Computed values

compound & symmetry & system & functional & result \\
\hline
wolframite-type gallium orthotantalate & P2/c & nickel at the gallium position, dopant: Ni, 25% & HSE06 & theoretical energy gap between occupied and unoccupied states 2.025 eV; net spin magnetic moment per cell 1 Bohr magnetons; largest single-site spin moment (m_max) 0.915 Bohr magnetons \\
CoLiC4O4 & P-43m & boron at the carbon position, dopant: B, 25% & sX-LDA & theoretical energy gap between occupied and unoccupied states 1.809 eV; net spin magnetic moment per cell 1 Bohr magnetons; largest single-site spin moment (m_max) 1.912 Bohr magnetons \\
zincblende mercury(II) sulfide & - & gallium at the mercury position, on 1 of 27 sublattice sites & PBEsol & theoretical energy gap between occupied and unoccupied states 0.000 eV \\
distrontium stannate (Sr2SnO4) & Cmce & rubidium at the strontium position, on 1 of 8 sublattice sites & TPSSh & theoretical energy gap between occupied and unoccupied states 1.654 eV; net spin magnetic moment per cell 1 Bohr magnetons; largest single-site spin moment (m_max) 0.516 Bohr magnetons \\